Compound; Space group; System; Functional; Remark; Result
amorphous indium gallium zinc oxide with an atomic ratio of In:Ga:Zn = 3:2:1; -; "In atom (bonded to 6 O; 3.80 Å from the defect) at an O vacancy holding two H (charge +2; as one H on metal and a hydroxyl; the missing O was bonded to 2 In and 1 Ga; nearest metals In at 2.0 Å, In at 2.1 Å, Ga at 2.8 Å, Ga at 3.0 Å and Ga at 3.4 Å)"; DFT (r2SCAN); "not checked against measurements; a learned potential made the glass; without the cell's charged background, about 0.2 eV higher per unit of positive charge; with the core hole its sign may differ"; "initial-state indium 1s core-electron binding energy minus its mean value in the film without defects 0.03 eV; initial-state In 1s core-level binding energy shift relative to the same atom in the defect-free structure -0.01 eV"
tetragonal Hf0.5Zr0.5O2:Zn,W (P42/nmc, 6.25% Zn and 6.25% W relative to all cations); -; fully relaxed, single Hf14Zr14Zn2W2O64 SQS; r2SCAN+rVV10; -; "effective number of nearest neighbors of W 5.4; mean bond length around W 1.910 Å; effective number of nearest neighbors of O 3.0; mean bond length around O 2.098 Å"
oxygen interstitial (O_i) in amorphous In-Zn oxide with In:Zn = 5:1; -; mean across sites, EF at CBM, reservoir ½O2; DFT (r2SCAN); "a learned potential made the glass; not checked against measurements, and a related check on crystals missed"; charged-state formation energy (q = -2) -0.21 eV
aniline adsorbed on GaN(10-10), with one F on each top Ga and one H on each top N; -; adsorbed as the whole molecule, 1.01 per square nanometre; HSE06-D3//r2SCAN+rVV10; not checked against measurements; binding energy to the surface (negative if bound) -1.01 eV
zinc blende AlN with Li on 8.33% of the cation sites and Hf on 16.7% of the cation sites; -; stress-free, one quasi-random Al36Hf8Li4N48 cell; r2SCAN+rVV10; -; V/N_cation 22.43 Å3
gaseous W(OH)3Br2; -; -; ωB97X-D3(BJ); -; μ_tot 2.19 D
Zn2SnO4 (P4122) with Al on 3.12% of the Zn sites (7.7×10²⁰ cm⁻³); -; periodic array of neutral dopants, site beside 6 O, at the undoped r2SCAN lattice, no spin-orbit coupling; DFT (r2SCAN); the same calculation in HSE06 missed its lab check; calculated Eg(doped) − Eg(undoped), taken between host-like band edges -0.031 eV
SiF4(ads) → SiF3(ads) + F(ads) on tetragonal WSi2(112) (Si termination, F precoverage 9.6 nm⁻²); -; supercell area of 1.24 nm²; RPBE//rev-vdW-DF2; "the surface itself rearranges; may include a further rebuilding of the surface"; "forward activation barrier from the adsorbed reactant 2.76 eV; apparent activation barrier, referenced to the gas-phase reactant 2.84 eV; transition-state destabilisation relative to the clean surface, both energies referenced to the gas (positive = less stable) 1.45 eV"
cubic N1 V1; Fm-3m, No. 225; tensile axis ∥ [111], all other σij = 0; DFT (r2SCAN); in r2SCAN the structure is unstable, or nearly so, even before it's strained; "deformation energy ΔE at 1% strain in tension 1.0 meV per atom; deformation energy ΔE at 2.5% strain in tension 6.3 meV per atom; deformation energy ΔE at 5% strain in tension 23.8 meV per atom; deformation energy ΔE at 7.5% strain in tension 50.8 meV per atom; deformation energy ΔE at 10% strain in tension 85.4 meV per atom; deformation energy ΔE at 12.5% strain in tension 126.8 meV per atom"
a free-standing (100) film of 8 cation layers cut from rock salt (Fm-3m) ZnO; -; 2×2 cell, with 2 HF taken up on each face per 36 Å² cell; LDA on r2SCAN+rVV10 geometries; "not checked against measurements; sensitive to the arrangement of H"; abs. face-to-face vacuum-level offset 0.01 eV
second transition state in the aqueous oxidation of the Ge-H bond of Ge(GeH3)F2-H (a cluster model of germanium) by peracetic acid; -; "3 further explicit waters, etchant at 1 mol/L, multistep oxidation; at this point: H-O forms, Ge-H breaks, O-O breaks and H transfer"; B3LYP-D4/C-PCM; -; "Ge–H(leaving group) distance 1.651 Å; imaginary frequency (absolute value) 768 1/cm"
ZnEt2 adsorbed on amorphous Si3N4 with 4.3 F and 4.3 NH per nm²; -; adsorbed as the whole molecule, 0.86 per square nanometre; r2SCAN+rVV10; "not checked against measurements; one small patch, and a learned potential made the glass; the surface is metastable, as it has a lower form"; binding energy to the surface (negative if bound) -0.74 eV
otherwise bare GaAs(110); -; reaction CH3* + H* → CH4(g) (recombinative desorption) at two bonded surface atoms (Ga-CH3 and Sb-H), 1.35 nm² supercell; ωB97M-V//r2SCAN+rVV10; r2SCAN+rVV10 missed its lab check on barriers; "ΔE‡ 1.52 eV; ΔE‡_rev (adsorbed products) 2.10 eV"
amorphous indium gallium zinc oxide with an atomic ratio of In:Ga:Zn = 2:3:1; -; "O atom (bonded to 2 In and 2 Ga; to 2 In and 1 Ga without the defect; 2.81 Å from the defect) at an O vacancy with one H 2.5 Å away (charge -1; as H on metal; the missing O was bonded to 2 Ga and 1 Zn; the metals nearest to the vacant site are Ga at 1.4 Å, Zn at 1.6 Å, Ga at 2.9 Å, Ga at 3.4 Å and Zn at 3.4 Å)"; HSE06 on r2SCAN geometries; "such values missed their lab check; a learned potential made the glass; metals trap two of the electrons, and in HSE06 such forms are almost never as stable as charge +1"; NQCC C_Q for ¹⁷O -2.44 MHz
alpha-quartz SiO2; P3221; interstitial B, net spin 1 μB at charge 0 and 0 μB at charge -1, in a metastable form at charge 0; r2SCAN + one-dimensional multiphonon theory with HSE06 coupling; "one charge is never the lowest (negative U); one vibration describes it poorly; other routes probably dominate; such values missed their lab check badly, and real capture can be far faster"; direct multiphonon hole capture cross-section at 300 K, charge state -1 1.1e-20 cm²
HF-induced splitting of MoO2(OH)-OMoO2OH (MoO3 model cluster) at its Mo–O bond under aqueous conditions; -; 2 additional explicit H₂O, etchant at 1 mol L⁻¹, path starting with binding of the new group at the metal center; LC-ωPBE-D3(BJ)/SMD//B3LYP-D4; "this method missed its lab check; includes the metal's uptake of water; the metal may hold too few waters; forms with a further bridge, which can be much lower, were left out"; "G_rel of the reactant complex (RC) at 25 °C, with the infinitely separated reactants set to zero 10.4 kJ mol⁻¹; ΔG‡(TS1) vs. separated reactants (Mo–F formation + H transfer, 25 °C) 31.8 kJ mol⁻¹; Gibbs free energy of the intermediate (bond intact, new non-water ligand on the metal) relative to the separated reactants at 25 °C -19.9 kJ mol⁻¹; relative Gibbs energy of TS2 (Mo-O cleavage and H transfer, 25 °C, separated reactants = 0) 26.3 kJ mol⁻¹; Gibbs free energy of the product complex relative to the separated reactants at 25 °C 8.8 kJ mol⁻¹"
aqueous conversion of [WCl2(OH)4]²⁻ (octahedral, triplet) to [WOCl2(OH)2]²⁻ (trigonal bipyramidal, singlet); -; water gained or lost referenced to the liquid; LC-ωPBE-D3(BJ)/SMD//B3LYP-D4 with no outer waters; not checked against measurements; standard ΔG at 25 °C 61.4 kJ mol⁻¹
ligand-exchange pathway from SiH3OCH3 + AlH3 to SiH4 + AlH2(CH3O) in the gas phase; -; -; ωB97M-V//ωB97X-D3(BJ); not checked against measurements; "enthalpy of reaction at 298 K -53.3 kJ mol⁻¹; ΔG of reaction at 100 °C and 1 bar -51.9 kJ mol⁻¹; ΔG of reaction at 200 °C and 1 bar -51.7 kJ mol⁻¹; ΔG of reaction at 300 °C and 1 bar -51.4 kJ mol⁻¹; ΔG of reaction at 400 °C and 1 bar -51.2 kJ mol⁻¹"
one bromine atom introduced into the amorphous TiSi structure; -; in one cell, at the highest saddle of the easiest endless path, with nearby atoms Ti 2.43, Si 2.53, Ti 2.64, Si 2.68, Ti 2.79, Ti 2.80, Ti 2.82 Å away, without zero-point energy; DFT (r2SCAN); "not checked against measurements; a site's energy may be too low, if the glass itself settled; a most stable site has a host atom moved to another place, and a lower one may have been missed; for H in metallic glasses such barriers are mostly above the measured ones; a learned potential made the glass"; activation energy of the diffusion coefficient 3.21 eV
bare Ir(111) slab; -; intact adsorbed tBuOH, adsorbate coverage of 0.98 per nm²; r2SCAN on r2SCAN+rVV10 geometries; -; adsorbate-modified work function 4.35 eV
freestanding HfO2 membrane with (010) faces and 6 cation layers, derived from the polar oIII polymorph (Pca2_1); -; polar c axis, coverage of 2 NH3 per 26 Å² on each face; PBEsol on r2SCAN+rVV10 geometries; "not checked against measurements; the bare film is only metastable"; adsorption energy per NH3 relative to the bare film (negative if favorable) -1.296 eV
Cd1 Te1; -; Au replacing Cd (AuCd), total magnetization (μB): 1 for q = 0, 0 for q = -1; hybrid DFT (HSE06); such values missed their lab check; "PL band width W(0 K) for electron capture by the 0 state 0.10 eV; PL FWHM (0 K, hole capture, initial charge -1) 0.08 eV"
clean GaAs(001)-β2(2×4); -; "reaction Si2H6(g) → SiH3* + SiH3* (dissociative adsorption; SiH3 goes to the Ga atom and SiH3 to the As atom) at a threefold atom at the trench's edge and the dimer atom that it bears (bare Ga and bare As), 2.55 nm² cell"; transition-state theory on rev-vdW-DF2//r2SCAN+rVV10; r2SCAN+rVV10 missed its lab check on barriers; "log rate (base 10, s⁻¹ per free site) with the gas at 1 Torr as the initial state, at 400 °C -5.4; log rate (base 10, s⁻¹ per free site) with the gas at 1 Torr as the initial state, at 550 °C -4.0; log rate (base 10, s⁻¹ per free site) with the gas at 1 Torr as the initial state, at 700 °C -3.0; log₁₀ of the first-order rate constant for reaction from the adsorbed state, in s⁻¹, at 400 °C 1.8; log₁₀ of the first-order rate constant for reaction from the adsorbed state, in s⁻¹, at 550 °C 3.7; log₁₀ of the first-order rate constant for reaction from the adsorbed state, in s⁻¹, at 700 °C 5.1"
amorphous Ga-Zn oxide (Ga:Zn = 2:1); -; "O atom (bonded to 1 Ga and 2 Zn; 2.53 Å from the defect) at an O vacancy with one H 2.5 Å away (charge -1; as H on metal; the missing O was bonded to 2 Ga and 2 Zn; the metals nearest to the vacant site are Zn at 1.6 Å, Ga at 2.1 Å, Ga at 2.2 Å, Zn at 2.4 Å and Ga at 3.6 Å)"; LAK on r2SCAN geometries; "such values missed their lab check; a learned potential made the glass; metals trap two of the electrons"; NQCC C_Q for ¹⁷O 4.89 MHz